Calculated properties

the Σ17 (530)[001] symmetric tilt grain boundary in β-Sn was studied in r²SCAN (remark: r2SCAN puts another bulk phase lower; may depend on the cell's size; the boundary is a wide layer), where its smallest Sn-Sn interatomic spacing equals 2.98 angstrom.